First-principles data

Formula & System & Method & Mean distance to the nearest neighbour [Å] & Height between the outermost atoms [Å] & Distance from a replaced site to the nearest atom of the rest of the film [Å] \\
\hline
Ir2RhAl8 & (001) film, about 11 Å thick (on the ordered crystal's own axes), with Pt for the outermost Al & DFT-PBEsol & 2.459 & 9.810 & 2.494 \\